Simulation summary

Within r²SCAN + SOC, KSbH2Br8 (P-1) is found to have a spin-orbit-induced spin splitting in the valence band of 0.00 meV, a linear-in-k valence-band spin-splitting parameter of 0.00 eV Å, a conduction-band spin splitting of 0.00 meV and a conduction-band spin-splitting coefficient α of 0.00 eV Å.
LiRhP4O12 (C2/c) was studied in r²SCAN + SOC, where its spin-orbit-induced spin splitting in the valence band equals 0.00 meV, its linear-in-k valence-band spin-splitting parameter equals 0.00 eV Å, its conduction-band spin splitting equals 0.00 meV and its conduction-band spin-splitting coefficient α equals 0.00 eV Å.